DFT results

## ordered Ta$_{0.5}$Nb$_{0.5}$Re in #12
r²SCAN results
electronic density of states near the Fermi level (within about 0.4 eV): 0.522 states/eV per atom

## ordered AlAs$_{0.5}$P$_{0.5}$ in #47, 3:3 superlattice
GGA-PBE results
electronic density of states near the Fermi level (within about 0.4 eV): 0.331 states/eV per atom

## HfSeS in P-3m1, 4 + 4 superlattice
PET-OMAD-S+D3(BJ) (machine-learned potential) results
G$_{VRH}$: 33.39 GPa
VRH Young's modulus: 80.53 GPa
elastic stiffness constant C$_{11}$: 124.4 GPa
elastic stiffness constant C$_{12}$: 22.49 GPa
elastic stiffness constant C$_{13}$: 17.61 GPa
elastic stiffness constant C$_{33}$: 65.98 GPa

## WMnSrBaO6 in F-43m, 1/1 SL
r²SCAN results
highest spin moment of any atom: 4.115 Bohr magnetons

## TaWCN in Pmm2
AM05 results
remark: doubtful: it includes the strain energy of another functional's geometry
formation energy: -0.71 eV/atom

## Pt2NiPdSi2 in P-4m2, 2 + 2 superlattice
GGA-PBEsol results
volume: 14.5 Å³/atom

## ordered ZnTe$_{0.25}$Se$_{0.25}$S$_{0.5}$ in #115, 2:2 superlattice
GGA-PBE results
remark: doubtful
reciprocal of the direction-averaged inverse hole effective mass: 0.311 mₑ

## ordered Mg$_{0.5}$Cd$_{0.5}$Se$_{0.5}$S$_{0.5}$ in #24, 1:1 superlattice
LDA results
calculated energy band gap: 1.57 eV

## PdAs2 in C2/c
GGA-PBEsol results
remark: doubtful: the k-points may have missed a band edge, or a crossing of bands
calculated energy band gap: 0.33 eV

## FeCoPdNi in R3m
r²SCAN results
remark: doubtful: it includes the strain energy of another functional's geometry
formation energy: 0.06 eV/atom

## Mg$_3$Sn$_3$S$_4$Se$_2$ in #10, 1:1 superlattice
MACE-MPA-0 (machine-learned potential) results
formation energy: -0.78 eV/atom

## CoNiCu$_2$Al$_4$ in #123, 1:1 superlattice
GGA-PBE results
net magnetization: 0.06 μB per atom

## fluorite HfO$_2$
mBJ results
remark: doubtful
CBM effective mass: 1.02 mₑ

## ordered Hf$_{0.5}$Ti$_{0.5}$PdCdZn in #25, 1:1 superlattice
GGA-PBEsol results
average distance between Hf and its 12 nearest neighbours: 2.928 Å

## LaYH$_2$O$_4$ in #2, 2:2 superlattice
GGA-PBEsol results
volume: 11.9 Å³/atom

## SiMoN$_2$ in #194
GGA-PBEsol results
volume: 8.9 Å³/atom

## ScVAlAs in #6
GGA-PBEsol results
formation energy: -0.42 eV/atom

## Na2TaNbO6 in Pmm2, 1 + 1 superlattice
SevenNet-0+D3(BJ) (machine-learned potential) results
formation energy: -2.58 eV/atom

## WNbTi2Zr2N6 in P3m1, 1/1 SL
GGA-PBEsol results
mass density: 8.496 g/cm³
mean nearest-neighbour distance: 2.160 Å
a: 3.083 Å
unit-cell parameter c: 15.18 Å
average distance between Nb and its 6 nearest neighbours: 2.195 Å
average distance between W and its 6 nearest neighbours: 2.158 Å

## ordered GaP$_{0.75}$As$_{0.25}$ in #38
AM05 results
reciprocal of the direction-averaged inverse hole effective mass: 0.167 mₑ

## ZnTiCSe in Pmm2
PET-MAD-S 1.6 (machine-learned potential) results
G$_{VRH}$: 32.89 GPa
VRH Young's modulus: 88.36 GPa
frequency of the highest optical mode at Γ in the computed cell: 565.4 1/cm

## ordered In$_{0.5}$Al$_{0.5}$N in #156
GGA-PBE results
formation energy: -0.50 eV/atom

## ZrNBr, ultrathin sheet, two monolayers in the same orientation, bromine above nitrogen
LDA results
EA: 4.92 eV

## CdHgSSe in R3m
GGA-PBE results
formation energy: -0.39 eV/atom